Calculated properties

According to r²SCAN+rVV10, TaZnGe2 (space group P4/mmm, tetragonal) has a formation energy per atom of 0.17 eV atom⁻¹.
At the DFT-r2SCAN level, CsHgBiF6 (space group P312, trigonal) shows a formation energy per atom of -2.32 eV atom⁻¹.
According to DFT-PBEsol, CuGaSeS (space group I212121) has a formation energy per atom of -0.53 eV atom⁻¹.
According to DFT (LDA), Ga2AlSb3 (space group Cm) has a formation energy per atom of -0.16 eV atom⁻¹.
According to DFT-r2SCAN, Ti3Cu (space group I4/mmm, tetragonal) has a formation energy per atom of 0.03 eV atom⁻¹.
At the SG4 level, CaAsS3 (space group R-3) (remark: doubtful: it includes the strain energy of another functional's geometry) shows a formation energy per atom of -0.77 eV atom⁻¹.
At the PET-OMat-S (machine-learned potential) level, SrAuSi (space group P-6m2, hexagonal) shows a formation energy per atom of -0.65 eV atom⁻¹.
According to DFT-r2SCAN, TlPbI3 (thallium lead triiodide) (space group I4/mcm, tetragonal) has a formation energy per atom of -0.84 eV atom⁻¹.
According to r²SCAN+D3(BJ), Ga2S5 (space group C2/m, monoclinic) has a formation energy per atom of -0.52 eV atom⁻¹.
According to rVV10, V4Se5S3 (space group Cm) has a formation energy per atom of -0.76 eV atom⁻¹.
At the DFT-r2SCAN level, Zn3CdO8 (space group R-3, rhombohedral) shows a formation energy per atom of -0.81 eV atom⁻¹.
At the PET-OMAD-S (machine-learned potential) level, CdHgZn2Se4 (space group I-4, tetragonal) shows a formation energy per atom of -0.52 eV atom⁻¹.